DFT results

Crystal  Case  Method  Remark  Shift in adsorption energy vs. the clean surface (positive if weaker) [eV]
CH3CHOH adsorbed on Ir(111) precovered with 1.9 (EtCp) per nm²  1.61 nm² cell  rev-vdW-DF2  this method missed its lab check on clean surfaces; the clean surface's cell may differ in width  0.18
SiHCl3 adsorbed on Si-terminated Mo3Si(110) precovered with 8.9 C per nm²  1.35 nm² cell  RPBE//rev-vdW-DF2  the same calculation in rev-vdW-DF2 missed its lab check on clean surfaces; the surface itself rearranges; may include a further rebuilding of the surface; it binds differently on the clean surface  0.10
AlCl3 adsorbed on Al/Sc-terminated Al3Sc(111) precovered with 7.7 Br per nm²  1.16 nm² cell  RPBE//rev-vdW-DF2  the same calculation in rev-vdW-DF2 missed its lab check on clean surfaces; it binds differently on the clean surface  0.98
AlI3 on Al-terminated Al3Ti(110) with 17.1 preadsorbed Al atoms per nm²  1.4 nm² of surface per periodic cell  RPBE//rev-vdW-DF2  the same calculation in rev-vdW-DF2 missed its lab check on clean surfaces; the surface itself rearranges; an adsorbed state may be short-lived; it may split as it lands  0.81
Rh(C2H4)2(acac) adsorbed on Rh(211) precovered with 1.7 acac per nm²  1.78 nm² cell, acac: acetylacetonate  rev-vdW-DF2  this method missed its lab check on clean surfaces; it binds differently on the clean surface  1.38
SiH3SiH2 adsorbed on Si-terminated IrSi(011) (axes b < a < c) precovered with 8.9 Cl per nm²  1.57 nm² cell  optB88-vdW//rev-vdW-DF2  the same calculation in rev-vdW-DF2 missed its lab check on clean surfaces; an adsorbate has partly split  0.83
N adatom on Cp-covered Mo(110) (2.3 Cp nm⁻²)  1.75 nm² of surface per periodic cell  r2SCAN+rVV10//rev-vdW-DF2  the same calculation in rev-vdW-DF2 missed its lab check on clean surfaces; the clean surface's cell may differ in width  -0.16
Ni(iPr-amd)2 adsorbed on Ni/Si-terminated NiSi(111) precovered with 3.9 I per nm²  1.54 nm² cell, iPr-amd: N,N'-diisopropylacetamidinate  optB88-vdW//rev-vdW-DF2  the same calculation in rev-vdW-DF2 missed its lab check on clean surfaces; the clean surface was searched harder than the layer; it binds differently on the clean surface  2.00
atomic boron adsorbed on ruthenium (0001) with boron preadsorbed at 23.9 atoms/nm²  1.59 nm² of surface per periodic cell  RPBE//rev-vdW-DF2  the same calculation in rev-vdW-DF2 missed its lab check on clean surfaces; the search may have missed a lower arrangement of the layer; the clean surface's cell may differ in width  -0.22
SiH2Cl2 adsorbed on Si-terminated CoSi2(111) with 4.0 Cp groups per nm² adsorbed beforehand  1.49 nm² of surface per periodic cell  rev-vdW-DF2  this method missed its lab check on clean surfaces; the layer has a lower arrangement that the search missed; the clean surface's cell may differ in width  -0.08
Al(CH3)3 adsorbed on Al-terminated γ-TiAl(110) precovered with 17.5 F per nm²  1.37 nm² of surface per periodic cell  rev-vdW-DF2  this method missed its lab check on clean surfaces; the surface itself rearranges; an adsorbed state may be short-lived; the layer has a lower arrangement that the search missed; the search may have missed a lower arrangement of the layer; may include a further rebuilding of the surface; it binds differently on the clean surface  0.19
SiH3SiHSiH3 adsorbed on Ru/Si-terminated CsCl-type RuSi(110) precovered with 2.1 tmm per nm²  0.97 nm² cell, tmm: trimethylenemethane  optB88-vdW//rev-vdW-DF2  the same calculation in rev-vdW-DF2 missed its lab check on clean surfaces; the surface itself rearranges; a bond is so stretched that an adsorbate may be little more than its pieces; the layer rearranges into a higher form than its reference, and a lower one may exist; an adsorbed state may be short-lived  0.25
Al(CH3)3 adsorbed on Al-terminated θ-CuAl2(001) precovered with 2.2 Me-amd per nm²  1.83 nm² cell, Me-amd: N,N'-dimethylacetamidinate  optB88-vdW//rev-vdW-DF2  the same calculation in rev-vdW-DF2 missed its lab check on clean surfaces; the layer has a lower arrangement that the search missed; the clean surface's cell may differ in width  -0.29
atomic Al adsorbed on Al-terminated RuAl(100) precovered with 14.9 Al per nm²  1.61 nm² cell  r2SCAN+rVV10//rev-vdW-DF2  the same calculation in rev-vdW-DF2 missed its lab check on clean surfaces; the layer is metastable; the clean surface's cell may differ in width  -1.06
Si2Cl6 on Co/Si-terminated CoSi(100) with 2.6 preadsorbed CH2CHCH2 per nm²  1.17 nm² of surface per periodic cell  optB88-vdW//rev-vdW-DF2  the same calculation in rev-vdW-DF2 missed its lab check on clean surfaces; it may split as it lands; an adsorbed state may be short-lived  0.15
Ti(CH3CH(CH3)O)4 adsorbed on Si-terminated C54-TiSi2(111) precovered with 7.7 CH3 per nm²  1.82 nm² of surface per periodic cell  r2SCAN+rVV10//rev-vdW-DF2  the same calculation in rev-vdW-DF2 missed its lab check on clean surfaces; the surface itself rearranges; an adsorbed state may be short-lived; the clean surface was searched harder than the layer; it binds differently on the clean surface  1.20
Al(CH3)2Cl on Al/Co-terminated CoAl(110) with 3.3 preadsorbed PF3 per nm²  0.91 nm² of surface per periodic cell  RPBE//rev-vdW-DF2  the same calculation in rev-vdW-DF2 missed its lab check on clean surfaces; an adsorbate has partly split; an adsorbed state may be short-lived; it may split as it lands  1.02
I2 on MnP-type RhSi(011) (axes b < a < c), Si termination, precovered with 8.8 Cl per nm²  1.58 nm² of surface per periodic cell  r2SCAN+rVV10//rev-vdW-DF2  the same calculation in rev-vdW-DF2 missed its lab check on clean surfaces; an adsorbed state may be short-lived  0.53
TaI5 adsorbed on Al-terminated Al3Ta(110) precovered with 5.7 I per nm²  1.4 nm² cell  rev-vdW-DF2  this method missed its lab check on clean surfaces; an adsorbed state may be short-lived; it binds differently on the clean surface  2.00